DFT results

Formula, Space group, Case, expt., Theory, Result
InAlO3, P63/mmc, "neutral O vacancy (4-fold site), 40-atom cell", -, B3LYP, computed HOMO-LUMO energy gap ΔE_HL 2.195 eV
Y2CO, R-3m, -, -, GGA-PBEsol, E_f -1.8 eV/atom
IrSi(001) slab, "P2_13, no. 198", slab thickness = 9.5 Å, -, SevenNet-l3i5 (machine-learned potential), surface energy σ 0.9 J m⁻²
CdHgS2, -, "(11-20) film, thickness ≈ 8 Å, indexed as {110} in the underlying cubic cell, Se substituted for the outermost S", -, GGA-PBE, average nearest-neighbor distance 2.543 Å; geometric thickness (center to center of the outermost atoms) 7.182 Å; nearest-neighbor distance between a substituted site and the rest of the film 2.601 Å
NbN(110) slab, "I4_1md, no. 109", slab thickness = 6.2 Å, -, GGA-PBE, electron affinity χ 2.8 eV
monoclinic Ga2O3(100) slab, -, slab thickness = 6.0 Å, "bulk Ga2O3 (β, C2/m): smallest direct gap = 4.9 eV (ARPES)", HSE06@PBE, computed direct band gap 3.953 eV
NaLiNb2O6, R3, -, -, HSE, computed bandgap 5.6 eV
NiAs-type PdTe(11-20) slab, -, slab thickness = 6.3 Å, -, GGA-PBE, average nearest-neighbor distance 2.700 Å; film thickness (nucleus to nucleus) 4.097 Å; closest atom–atom distance 2.684 Å